{"formula": "Se₅Zr", "sg": "Cmcm, orthorhombic", "case": "ε_[001] = -2.4%, uniaxial", "xc": "optPBE-vdW", "remark": "doubtful", "lowest optical phonon at the zone centre (negative if imaginary) [cm⁻¹]": -39.42}
{"formula": "In₄O₈Sn", "sg": "C2/m, monoclinic", "case": "ε_[001] = -0.8%, uniaxial", "xc": "PBEsol", "lowest optical phonon at the zone centre (negative if imaginary) [cm⁻¹]": 60.90}
{"formula": "GaSb", "sg": "R3̄m, rhombohedral", "xc": "PBEsol", "lowest optical phonon at the zone centre (negative if imaginary) [cm⁻¹]": 36.71, "mean lattice thermal conductivity at 300 K [W/(m K)]": 17.44, "lattice thermal conductivity across the c axis at 300 K [W/(m K)]": 17.34, "lattice thermal conductivity along the c axis at 300 K [W/(m K)]": 17.62, "mean lattice thermal conductivity at 300 K with a single isotope of each element [W/(m K)]": 17.70, "observed": "GaSb (cubic, F-43m): thermal conductivity 0.35 W/(cm K) (298 K); GaSb (zincblende, F-43m): thermal conductivity 0.33 W/(cm K), or 33 W/(m K)"}
{"formula": "AgAlLaZn₂", "sg": "Imm2, orthorhombic", "xc": "MACE-MPA-0 (machine-learned potential)", "lowest optical phonon at the zone centre (negative if imaginary) [cm⁻¹]": 66.55}
{"formula": "GaBAs2", "sg": "R3m", "case": "at 7.5 GPa", "xc": "PBEsol", "lowest optical phonon at the zone centre (negative if imaginary) [cm⁻¹]": 73.98}
{"formula": "beta-O₇Si₂Y₂", "sg": "C2/m, monoclinic", "case": "biaxially strained by -1% in the (001) plane", "xc": "r2SCAN", "lowest optical phonon at the zone centre (negative if imaginary) [cm⁻¹]": 113.5, "mean electronic relative permittivity": 3.059, "long-wavelength refractive index (mean over directions)": 1.749, "observed": "unstrained O7Si2Y2 (phase not stated): refractive index 1.731 (at 589 nm, least principal value)"}
{"formula": "BPSi₂", "sg": "I4̄2d, tetragonal", "case": "P = 8 GPa", "xc": "AM05", "lowest optical phonon at the zone centre (negative if imaginary) [cm⁻¹]": 183.3}
{"formula": "AgNb₅", "sg": "Cmmm, orthorhombic", "case": "ε_[100] = -1.5%, uniaxial", "xc": "PBEsol", "lowest optical phonon at the zone centre (negative if imaginary) [cm⁻¹]": 101.1}
{"formula": "BaCaOTe", "sg": "P6₃mc, hexagonal", "xc": "BEEF-vdW", "lowest optical phonon at the zone centre (negative if imaginary) [cm⁻¹]": 45.31}
{"formula": "RbTaF6", "sg": "Fm-3m", "case": "+2% uniaxial strain along [001]", "xc": "PBEsol", "lowest optical phonon at the zone centre (negative if imaginary) [cm⁻¹]": 18.88, "mean electronic relative permittivity": 1.696, "long-wavelength refractive index (mean over directions)": 1.302, "birefringence (extraordinary less ordinary index)": -0.003}
{"formula": "Ga₂Mg₂O₅", "sg": "R3m, rhombohedral", "xc": "SevenNet-l3i5 (machine-learned potential)", "lowest optical phonon at the zone centre (negative if imaginary) [cm⁻¹]": 67.16}
{"formula": "wurtzite GaN", "sg": "P63mc", "xc": "PBEsol", "lowest optical phonon at the zone centre (negative if imaginary) [cm⁻¹]": 137.9, "mean lattice thermal conductivity at 300 K [W/(m K)]": 224.1, "lattice thermal conductivity across the c axis at 300 K [W/(m K)]": 226.1, "lattice thermal conductivity along the c axis at 300 K [W/(m K)]": 220.0, "mean lattice thermal conductivity at 300 K with a single isotope of each element [W/(m K)]": 303.9, "observed": "thermal conductivity 210 W/(m K) (hexagonal), thermal conductivity 200 W/(m K) (single crystal, 1e+18 carriers per cm³, in the basal plane, 298 K, n-type, laser flash), thermal conductivity 200 W/(m K) (along c)"}
{"formula": "Br₂SiY₂", "sg": "R3̄m, rhombohedral", "xc": "LDA", "lowest optical phonon at the zone centre (negative if imaginary) [cm⁻¹]": 79.29}
{"formula": "Al₂As₅Ga₂In", "sg": "Cm, monoclinic", "case": "biaxially strained by -2.4% in the (010) plane", "xc": "PBEsol", "lowest optical phonon at the zone centre (negative if imaginary) [cm⁻¹]": 50.47}
{"formula": "beta-Ga₂O₃", "xc": "PBEsol", "lowest optical phonon at the zone centre (negative if imaginary) [cm⁻¹]": 106.0, "mean electronic relative permittivity": 4.178, "long-wavelength refractive index (mean over directions)": 2.044, "observed": "electronic permittivity 3.53 (β), refractive index 1.92 (at 589 nm)"}
{"formula": "AlIn₃N₃P", "sg": "P3m1, trigonal", "xc": "PET-OMat-S (machine-learned potential)", "lowest optical phonon at the zone centre (negative if imaginary) [cm⁻¹]": 53.99}